We ran rev-vdW-DF2 on the elementary step CH3C(O)NC* + O* → CH2C(O)NC* + OH* on Ru(10-15) (remark: the barrier may be too low, as DFT didn't follow the whole path) and found that its C–H distance in the transition state, breaking bond is 1.54 angstrom, its transition-state H–O distance for the bond being formed is 1.14 angstrom, its imaginary frequency of the transition state (magnitude, rigid slab) is 750 1/cm, its Q_ads^TS (Bader, net) is -1.71 e and its E_ZPE(TS) − E_ZPE(IS) is -0.14 eV.
When the H-elimination step cyclo[C(CHCH3)CHCHCHCHCH]* → cyclo[C(CHCH2)CHCHCHCHCH]* + H* on an Mo(111) slab is calculated with rev-vdW-DF2, the C–H distance in the transition state, breaking bond is 1.54 angstrom, the imaginary frequency of the transition state (magnitude, rigid slab) is 880 1/cm, the Q_ads^TS (Bader, net) is -1.29 e and the E_ZPE(TS) − E_ZPE(IS) is -0.21 eV.
When the elementary step CH3CNC* + O* → CH2CNC* + OH* on Rh(111) is calculated with rev-vdW-DF2, the C–H distance in the transition state, breaking bond is 1.45 angstrom, the transition-state H–O distance for the bond being formed is 1.20 angstrom, the imaginary frequency of the transition state (magnitude, rigid slab) is 1348 1/cm, the Q_ads^TS (Bader, net) is -1.04 e and the E_ZPE(TS) − E_ZPE(IS) is -0.15 eV.